Computed values

crystal  space group  system  theory  remark  result  experiment
(110)-oriented NbN surface  I4_1md, no. 109  film 6.1 angstroms in thickness  PBEsol  -  ionization energy 3.00 eV  -
(101)-oriented CuO surface  P4_2/mmc, no. 131  film 7.7 angstroms in thickness  LDA  -  work function 5.81 eV  CuO (tenorite, C2/c): work function = 5.3 eV
PtSeTe  P3m1, no. 156  -  PBE  -  density of states within about 0.2 eV of the Fermi level 0.316 states/eV per atom; mean Fermi velocity 5.315 10⁵ m/s  -
ZrSiC2  R3m, no. 160  point defect Al_Si, on 1 of 7 sublattice sites  LDA  doubtful: it includes the strain energy of another functional's geometry  substitution energy 0.78 eV  -